Calculated properties

silicon (100) surface in the 2×1 reconstruction with one hydrogen atom bonded to each dimer atom, In atom (in Cl3In; bonded to 3 Cl, and to Si of the surface) of reacted InCl3 (inserted into a surface Si-Si bond), coverage 0.85 per nm² by r2SCAN ΔSCF on r2SCAN+rVV10 geometries (remark: not checked against measurements; other products may be lower) -> indium 3d5/2 core-electron binding energy shift (ΔCEBE) from In bonded to 3 Cl in gaseous InCl3 -3.66 eV, initial-state In 3d5/2 chemical shift referenced to In bonded to 3 Cl atoms in the free InCl3 molecule -1.63 eV, final-state effect on the In 3d5/2 core-electron binding energy shift from In bonded to 3 Cl in gaseous InCl3 -2.03 eV
GaN(0001) with 0.75 ML OH and 0.25 ML H2O on the top-layer Ga atoms, band of the O-H stretch of hydrogen-bonded OH2 bonded to Ga (the highest in wavenumber of 5 such; one mode per cell), 1.0 nm² cell by rev-vdW-DF2 (remark: the slab has an unscreened polarization field) -> harm. freq. 3128 1/cm
AlB2-type TaB2 [P6/mmm] by RPBE + Boltzmann transport with electron-phonon scattering (remark: the same calculation in r2SCAN missed its lab check) -> ρa(295 K), phonon-limited 11.8 μΩ·cm, electron-phonon resistivity at 295 K along [001] 11.7 μΩ·cm, phonon-limited electrical resistivity at 295 K from the direction-averaged conductivity 11.8 μΩ·cm, electron mean free path λ at 295 K, from the ρλ product and the phonon-limited resistivity 4.98 nm
bare Cu(111), F atom (bonded to C; one of 6 alike) of intact adsorbed hexafluoroacetylacetone (enol), coverage 1.14 per nm² by PBEsol ΔSCF on r2SCAN+rVV10 geometries (remark: its lab check passed, but had no case like this) -> binding energy Eb of the fluorine 1s level with respect to the Fermi energy after calibration to one experimental line 687.27 eV